Simulation summary

Calculations on one triplet O2 molecule in TiO₂ in non-crystalline form (at one cell's bottleneck, in a ring of 6 Ti and 6 O atoms, centred 1.53 Å from the nearest atom of the undisturbed glass, closest contact O to O 2.27 Å) with r2SCAN on r2SCAN+rVV10 geometries (remark: not checked against measurements; a learned potential made the glass; bonds of the glass change; the search can miss sites where the gas takes an electron or reacts; a lower path may be missing) yield a barrier to permeation (highest point of the easiest path through the glass, relative to the free gas) of 3.43 eV and a barrier to diffusion (highest point of the easiest path through the glass, relative to the lowest site) of 2.33 eV.
With harmonic transition-state theory on r2SCAN+rVV10//rev-vdW-DF2, we obtain for H–I bond scission in HI* to give H* and I* on Si-terminated tetragonal WSi₂(112) in the presence of 14.5 preadsorbed F per nm² (supercell area of 1.24 nm²) (remark: the same calculation in rev-vdW-DF2 missed its lab check on clean surfaces' barriers; the layer has a lower arrangement that the search missed; the surface itself rearranges; counts from the reactant's rearranged layer; the top may be too high, as its layer is in a higher form than the reactant's; may include a further rebuilding of the surface) a log10 of the reaction probability per collision from the gas (300 °C, if the layer doesn't block it) of -4.2.
With r2SCAN on r2SCAN+rVV10 geometries, we obtain for a Cl atom (in Cl2OW; bonded to W) of reacted WOCl4 (split into Cl2OW (on Co and Si), Cl (on Si) and Cl (on Co and Si)) on CoSi₂(111) without adsorbates, its outer trilayer consisting of one Co plane between two Si planes (surface coverage 0.91 nm⁻²) (remark: other products may be lower) a Bader charge of Cl (ground state) of -0.52 e, a Bader charge of Cl (with the core hole, counting its charge) of 0.03 e and an adsorbate's gain of Bader electrons with the core hole (which overstates the charge transfer) of 0.81.
Calculations on the reaction CH3* + H* → CH4(g) (recombinative desorption) at two bonded surface atoms (B-CH3 and N-H) on otherwise bare GaN(101̄0) (1.32 nm² supercell) with r2SCAN+rVV10 yield a Bader charge of the reacting B atom at the transition state of 2.20 e, a Bader charge of the reacting N atom at the transition state of -1.83 e, a Bader charge of the reacting H atom at the transition state of 0.32 e and a Bader charge of the reacting C atom at the transition state of -0.49 e.
With r2SCAN-D4//ωB97X-D3(BJ), we obtain for the fragmentation of gaseous VCl₃(NiPr₂) into VCl₃ and NiPr₂⁻ upon electron capture (remark: not checked against measurements) a thermochemical threshold energy at 0 K of 2.33 eV.
With r2SCAN, we obtain for ruthenium monosilicide (RuSi) in Pm3̄m (pure shear stress on the (123) plane in the [1̄1̄1] direction) a shear modulus (at small strain) of 128 GPa.
With harmonic transition-state theory on rev-vdW-DF2, we obtain for the reaction MoCp(CO)2(NO)* → MoCp(CO)2* + NO* on Mo(321) precovered with 10.8 O per nm² (1.67 nm² cell) (remark: this method missed its lab check on clean surfaces' barriers; may be too fast, as any rise to the separated fragments isn't counted) a log10 of the forward rate constant in s⁻¹ (200 °C) of 5.4, a log10 of the forward rate constant in s⁻¹ (300 °C) of 6.8, a log10 of the forward rate constant in s⁻¹ (400 °C) of 7.7 and a log10 of the reaction probability per collision from the gas (300 °C, if the layer doesn't block it) of 0.0.
Calculations on single-atom Co on H-saturated diamond(111) (one H per top-layer C) with r2SCAN+rVV10 (remark: this method missed its lab check on metal adatoms; it has partly or wholly broken a bond of the surface) yield an adsorption energy from the free atom (negative if bound) of -0.490 eV.